According to rev-vdW-DF2//r2SCAN+rVV10, the reaction BCl* → B* + Cl* (decomposition of an adsorbed fragment; the group's Cl moves to a surface Si atom that is bonded to its site) bridging neighbouring atoms of two dimers in one row (Si and Si) on Si(001)-(2×1) with no spectator adsorbates around the reaction site (A = 2.36 nm² per surface cell) (remark: r2SCAN+rVV10 missed its lab check on barriers; a state with two lone dangling bonds may have a lower, spin-polarized form; the surface rearranged as it relaxed) has a barrier height of 1.09 eV and a ΔE‡_rev of 1.08 eV. At the HSE06-D3(BJ)//r2SCAN+rVV10 with a CCSD(T) cluster correction level, the etch step (*O)3SiH + H2O(g) → (*O)3Si(OH) + H2(g) (H2O replacing H) on α-cristobalite SiO2(101) with 4.9 Si-H per nm² (simulation cell of 1.63 nm²) (remark: r2SCAN+rVV10 missed its lab check on barriers) shows an activation energy from the adsorbed state of 1.81 eV, a ΔETS vs. isolated reactants of 1.63 eV, an E(TS) − E(adsorbed products) of 2.72 eV and an effective activation energy Ea,eff (largest rise from any state to any subsequent state, desorption included) of 1.81 eV.